Computed values

Crystal  Space group  Theory  Calculated minimum vertical band gap [eV]  experiment
rock-salt sodium chloride  Fm3̄m  HSE06  6.459  band gap = 8.5 eV (NaCl type)
CsK₂Bi intermetallic  Fm3̄m  r²SCAN  0.956  -